First-principles data

BaAg2GeSeS3 (P1) by r2SCAN+rVV10 → mean Bader basin volume (Ag) 21.4 Å³, mean Bader basin volume (Ba) 26.3 Å³, mean Bader basin volume (Ge) 13.0 Å³, mean Bader basin volume (Se) 29.8 Å³, mean Bader basin volume (S) 26.9 Å³
TlCuHfTe2Se (Cmcm) by r2SCAN+rVV10 → mean Bader basin volume (Tl) 28.4 Å³, mean Bader basin volume (Cu) 14.2 Å³, mean Bader basin volume (Hf) 14.4 Å³, mean Bader basin volume (Te) 35.8 Å³, mean Bader basin volume (Se) 26.9 Å³
Ca2Pt2Si (Fdd2) by r2SCAN → mean Bader basin volume (Ca) 14.0 Å³, mean Bader basin volume (Pt) 29.1 Å³, mean Bader basin volume (Si) 18.6 Å³
Sc2InS (R3m) by r2SCAN → mean Bader basin volume (Sc) 12.6 Å³, mean Bader basin volume (In) 34.7 Å³, mean Bader basin volume (S) 24.0 Å³